Calculated properties

r2SCAN+rVV10 predicts that an unsupported 8-cation-layer Hf₀.₅Zr₀.₅O₂ (101) slab cleaved from the tetragonal P42/nmc phase (hkl relative to a 3.6 Å × 3.6 Å × 5.2 Å cell, alternating Hf and Zr cation planes, unpassivated) (remark: not checked against measurements) has a surface stress σs parallel to the 7.16 Å side of the cell (+ tensile, − compressive) of 5.64 N/m, a surface stress component perpendicular to the 7.16 Å axis (positive in tension) of 4.77 N/m and a magnitude of the shear component of the surface stress along the 7.16 Å axis of 0.08 N/m.
ωB97X-D3(BJ) predicts that gaseous c-C4F6⁺ (doublet, cation of: hexafluorocyclobutene) has a r_min(C–F bond) of 1.254 Å, a max. C-F bond distance of 1.320 Å, a minimum C-C bond length of 1.422 Å and a maximum C-C bond length of 1.598 Å.
PBEsol on HSE06 geometries predicts that titanium on the hafnium site adjacent to the hydrogen interstitial in m-HfO₂ (charge 0, spin 1/2, about C1 symmetry, nucleus: O with 1 H at 0.99 Å, 1 Ti at 2.15 Å and 2 Hf at 2.18 to 2.25 Å, 2.15 Å from the atom with the most spin) has an isotropic hyperfine parameter a for ¹⁷O of 3.19 MHz, a ¹⁷O anisotropic HFCC A_aniso (A∥ = A_iso + 2A_aniso) of -0.89 MHz, a ¹⁷O quadrupole coupling constant of -5.37 MHz and an integrated spin magnetization in the atom's Voronoi volume of 0.006 electrons.
ωB97M-V/SMD//B3LYP-D4 gives the first transition state in the aqueous cleavage of the Si-O bond of Si(OH)-O at a bridgehead of the cage Si(OSiH2O)3SiH (a cluster model of SiO2) by HF2⁻ (3 further explicit waters, etchant at 1 mol/L, associative path; at this point: Si-F forms) a Wiberg bond order (WBO) of the silicon–oxygen bond to the leaving group of 0.67, a charge of the central Si in Knizia's intrinsic atomic orbital scheme of 1.89 e, an IAO charge on the leaving O of -1.01 e and a Wiberg bond index of the forming Si–F bond of 0.24.
a mean-field microkinetic model on optB88-vdW//rev-vdW-DF2 (worse than guessing on published processes) gives thermal ALD of TaSi2 on Si-terminated TaSi2(10-12) from Ta(CH3O)5, then SiH2Cl2 (doses: 10 Pa for 2 s then 100 Pa for 10 s, with 5 s purges) (remark: this model missed its lab check; growth from the precursor alone may be false; the model has no sink for the precursor's carbon, so any that stays limits growth; saturation is unsure, as dense layers rebuild the surface; no growth of TaSi2, with solid SiO2 favoured; that may be false, as this functional puts deposition too far uphill; not yet steady) a net growth per cycle (GPC) of Si at 300 °C of 0.014 atoms/nm² and a net growth per cycle (GPC) of Ta at 300 °C of 0.0069 atoms/nm².
harmonic transition-state theory on optB88-vdW//rev-vdW-DF2 gives the ligand dissociation step on Cu(111) (BHOC(CF₃)(CHC(CF₃)(O))* → hfac* + BH*) (hfac: hexafluoroacetylacetonate) (remark: the same calculation in rev-vdW-DF2 missed its lab check on barriers) a log10 kf(200 °C) in s⁻¹ of 2.4, a log10 kf(300 °C) in s⁻¹ of 4.4, a log10 kf(400 °C) in s⁻¹ of 5.9 and a log10 kb (s⁻¹ per site, unit coverages) at 300 °C of 10.1.
r2SCAN+rVV10 gives a lone Ag adatom on suspended monolayer graphene with a Stone-Wales defect (at the energy maximum along the penetration reaction coordinate) (remark: the atom heals the defect) a distance of the atom from the monolayer mid-plane of 0.20 Å, a Bader charge on the Ag atom of 0.62 e, a Hirshfeld magnetic moment of Ag of 0.01 μB, a total magnetisation of 1 μB, a shortest Ag–C interatomic distance of 1.93 Å and a sheet deformation energy of 8.06 eV.
HSE predicts that tin on the gallium site in α-Ga₂O₃ (space group #167) (in the q = +1 charge state) has a d_Sn–O (3 nearest O) of 2.00 Å, a k_stretch(Sn–O) for the 3 nearest O atoms of 12.3 eV/Å², a Sn–O distance (4th to 6th nearest O atoms) of 2.09 Å and a bond-stretching force constant k between Sn and its 4th through 6th closest O atoms of 6.5 eV/Å².
scalar-relativistic r2SCAN gives an isolated system of one neutral niobium atom and one neutral indium atom (lowest electronic state found, positive when In carries the partial positive charge) a dipole moment at R = 1.4 Å of -5.47 D, a dipole moment at R = 1.5 Å of -4.94 D, a dipole moment at R = 1.6 Å of -2.30 D, a dipole moment at R = 1.8 Å of -2.37 D, a dipole moment at R = 2 Å of -0.77 D and a dipole moment at R = 2.2 Å of -1.04 D.
detailed balance with unit sticking on rev-vdW-DF2 predicts that the CH₃Cl/Rh(211) adsorption system (remark: this method missed its lab check on binding energies) has a lg(k_des/s⁻¹) at T = 200 °C of 6.5, a lg(k_des/s⁻¹) at T = 300 °C of 7.9 and a lg(k_des/s⁻¹) at T = 400 °C of 8.9.
PBEsol ΔSCF on r2SCAN geometries predicts that hafnium on the silicon site adjacent to the hydrogen interstitial in α-quartz SiO₂ (space group #154) (charge -1, atom: Hf with 1 H at 1.90 Å and 4 O at 1.95 to 1.99 Å, part of the defect) (remark: such values missed their lab check, which had only other elements; the frozen core may make Hf's shifts 10 to 20% too large) has a Hf 4f BE shift referenced to the hafnium-on-silicon defect with charge 0 of -1.66 eV.
RPBE ΔSCF on r2SCAN+rVV10 geometries gives a C atom (in C8H10O2Ru; bonded to 3 C and Ru; one of 2 alike) of reacted tricarbonyl(2,3-dimethylbutadiene)ruthenium (split into C8H10O2Ru (on Al and Ru) and CO (on Ru)) on clean (110) surface of RuAl (1.00 nm⁻² coverage) (remark: not checked against measurements; other products may be lower; a charge-transfer final state, so the main line may lie higher) a core-level C 1s binding-energy shift (relative to C bonded to 3 C and Ru in gaseous Ru(dmbd)(CO)3, after adding the adsorbate-free surface's work function) of -1.96 eV.
DD-r2SCAN predicts that silver on a lattice site in Si (μ_tot(q = +1) = 2 μB, μ_tot(q = 0) = 1 μB) (remark: the spin is unsure) has a ΔQ (+1/0) of 1.54 amu^½ Å and a peak atomic displacement for the +1/0 charge-state pair of 0.09 Å.
PBE0-D3(BJ)//ωB97X-D3(BJ) predicts that gaseous FeOCl (name: chlorooxoiron) (remark: not checked against measurements; the double hybrid and the other functionals disagree; a ground state's spin is unsure) has an AIE of 10.37 eV.
RPBE on rescaled r2SCAN geometries predicts that a freestanding 0.31 nm thick membrane with (010) surface orientation, made of RhSi (space group #62) (2 ML, T = 300 K, I ∥ [001]) (remark: not checked against measurements; very sensitive to the Fermi level) has a ballistic conductance divided by width (Gb/W) of 1.90 G₀/nm, a ballistic conductance per unit area of 0.472 ×10¹⁵ S/m², a ballistic conductance per area normalized to the bulk value of 2.08 and a conductivity relative to bulk at the same constant relaxation time of 2.10.
optB88-vdW//rev-vdW-DF2 gives CH3CCH adsorbed on Co/Si-terminated CoSi2(110) (remark: the same calculation in rev-vdW-DF2 missed its lab check on binding energies) an adsorption Gibbs free energy ΔG_ads(T, p) at T = 200 °C and p = 10 Pa, harmonic approximation of -1.07 eV, an adsorption Gibbs free energy ΔG_ads(T, p) at T = 300 °C and p = 10 Pa, harmonic approximation of -0.80 eV and an adsorption Gibbs free energy ΔG_ads(T, p) at T = 400 °C and p = 10 Pa, harmonic approximation of -0.52 eV.